Computed values

r2SCAN run on copper (Fm-3m), pair of substitutional Ru and F atoms on the Cu sublattice, 108-atom host supercell (remark: not checked against measurements; only an order of magnitude, with no vibrational entropy) finished: log10 of the equilibrium association constant K = [XY]/([X][Y]) in dilute solution at 100 °C (pair and free-solute concentrations per host atom) = 0.8, log10 of the equilibrium association constant K = [XY]/([X][Y]) in dilute solution at 400 °C (pair and free-solute concentrations per host atom) = 0.6
PBEsol on rescaled r2SCAN geometries run on Al (Fm-3m), Cu-F pair (Cu on Al's site and F off-centre on a vacant Al site), 108-site supercell (remark: not checked against measurements; takes r2SCAN's k-mesh correction, which is too large for this functional; may include binding to the vacancy beside F; may not be converged with the k-mesh; only an order of magnitude, with no vibrational entropy) finished: log10 of the equilibrium association constant K = [XY]/([X][Y]) in dilute solution at 100 °C (pair and free-solute concentrations per host atom) = 2.3, log10 of the equilibrium association constant K = [XY]/([X][Y]) in dilute solution at 400 °C (pair and free-solute concentrations per host atom) = 1.9
PBEsol on rescaled r2SCAN geometries run on molybdenum (Im-3m), Al_Mo–Al_Mo defect pair, 108-atom host supercell (remark: not checked against measurements; may not be converged with the k-mesh; only an order of magnitude, with no vibrational entropy) finished: log10 of the equilibrium association constant K = [XY]/([X][Y]) in dilute solution at 100 °C (pair and free-solute concentrations per host atom) = 1.5, log10 of the equilibrium association constant K = [XY]/([X][Y]) in dilute solution at 400 °C (pair and free-solute concentrations per host atom) = 1.3
RPBE on rescaled r2SCAN geometries run on CuAl2 (I4/mcm), N-O pair (interstitial N and interstitial O), θ phase structure, 96-site supercell (remark: not checked against measurements; only an order of magnitude, with no vibrational entropy) finished: log10 of the equilibrium association constant K = [XY]/([X][Y]) in dilute solution at 100 °C (pair and free-solute concentrations per host atom) = 3.4, log10 of the equilibrium association constant K = [XY]/([X][Y]) in dilute solution at 400 °C (pair and free-solute concentrations per host atom) = 2.2